Sr$_2$MgB$_2$S$_6$(100) surface [C2/m, #12] (4.8 Å thick) was studied in PET-OMAD-S+D3(BJ) (machine-learned potential), where its surface energy γ equals 0.8 J/m². Within PBE, the (100) surface of CaCo2As2 [I4/mmm] (8.0 Å film) is found to have a surface energy γ of 1.0 J/m². Within r²SCAN+rVV10, the (100) surface of ZrCoH$_3$ (zirconium cobalt hydride) [Cmcm, #63] (5.3 Å thick) (remark: doubtful) is found to have a surface energy γ of 2.1 J/m². wurtzite aluminum arsenide(10$\bar{1}$0) surface (10.3 Å thick) was studied in PET-OMat-S (machine-learned potential), where its surface energy γ equals 0.6 J/m². Within PBEsol, the (001) surface of Al (aluminum) (14.1 Å thick) is found to have a surface energy γ of 1.2 J/m². In experiments on Al (Fm-3m), the mean surface energy is 0.98 J/m² (crystal-vapor). The (0001) surface of Rh$_2$S$_3$ (rhodium sesquisulfide) [R$\bar{3}$c, #167] (7.9 Å thick) was studied in PBE, where its surface energy γ equals 1.0 J/m². Within PBE, PtPdSi$_2$(010) surface [Pmc2$_1$, #26] (6.0 Å thick) (remark: doubtful: it includes the strain energy of another functional's geometry) is found to have a surface energy γ of 1.9 J/m². Within PBE, Cd$_2$ZnS$_2$Se(010) surface [Imm2, #44] (6.2 Å thick) is found to have a surface energy γ of 0.4 J/m². The (110) surface of Mo [Im-3m] (6.6 Å film) was studied in r2SCAN (remark: doubtful: it includes the strain energy of another functional's geometry), where its surface energy γ equals 3.1 J/m². In experiments on Mo (bcc, Im-3m), the mean surface energy is 2.2 J/m². Within r2SCAN, the (101) surface of Ca3Cu2O4Cl2 [I4/mmm] (7.6 Å film) (remark: doubtful: it includes the strain energy of another functional's geometry) is found to have a surface energy γ of 1.0 J/m². Within LDA, the (010) surface of NbMnP [Pnma] (3.6 Å film) (remark: doubtful: it includes the strain energy of another functional's geometry) is found to have a surface energy γ of 3.1 J/m². The (001) surface of CoNiGeSi [P21] (13.8 Å film) was studied in MACE-MPA-0 (machine-learned potential), where its surface energy γ equals 1.1 J/m². AuInSn(001) surface [C2/m, #12] (11.6 Å thick) was studied in PBE, where its surface energy γ equals 0.3 J/m². The (10$\bar{1}$0) surface of ZnO (zinc(II) oxide) (8.4 Å thick) was studied in PBEsol, where its surface energy γ equals 1.0 J/m². rock-salt tantalum monocarbide(110) surface [Fm$\bar{3}$m, #225] (11.1 Å thick) was studied in PBEsol (remark: doubtful: it includes the strain energy of another functional's geometry), where its surface energy γ equals 3.6 J/m². Measurements on TaC (phase not stated) find a mean surface energy of 1.29 J/m² (1373 K). TiVO$_4$(100) surface [Cmmm, #65] (6.4 Å thick) was studied in r2SCAN (remark: doubtful: it includes the strain energy of another functional's geometry), where its surface energy γ equals 0.3 J/m². Within PBE, the (001) surface of PdSi (palladium monosilicide) [P2$_1$3, #198] (4.9 Å thick) is found to have a surface energy γ of 0.6 J/m². Within MACE-MPA-0 (machine-learned potential), the (11-20) surface of NiAgAl2 [R3m] (5.7 Å film) is found to have a surface energy γ of 1.1 J/m². Within PBE, the (010) surface of Ta2O5 [Pmmn] (19.5 Å film) is found to have a surface energy γ of 0.7 J/m². HfSn$_3$O$_8$(010) surface [Cmmm, #65] (10.3 Å thick) was studied in r2SCAN (remark: doubtful: it includes the strain energy of another functional's geometry), where its surface energy γ equals 1.4 J/m². Within PET-MAD-S 1.6 (machine-learned potential), ordered PbS$_{0.5}$Se$_{0.5}$(11$\bar{2}$0) surface [R3m, #160] (6.3 Å thick) is found to have a surface energy γ of 0.5 J/m². The (100) surface of MgO [P42/mnm] (13.9 Å film) was studied in r²SCAN+D4 (remark: doubtful: it includes the strain energy of another functional's geometry), where its surface energy γ equals 1.1 J/m². Experiment gives MgO (periclase, Fm-3m) a surface energy of 1.2 J/m² (single crystal, (100) face, 298 K, cleavage). The (11-20) surface of HgCd [R-3m] (14.2 Å film) was studied in PBE, where its surface energy γ equals 0.3 J/m². α-quartz silicon dioxide(10$\bar{1}$0) surface (11.4 Å thick) was studied in LAK (remark: doubtful: it includes the strain energy of another functional's geometry), where its surface energy γ equals 2.7 J/m². When the (10-10) surface of SiO2 (P3221) is measured, the surface energy is 1 J/m² (quartz, single crystal, (10-10) face).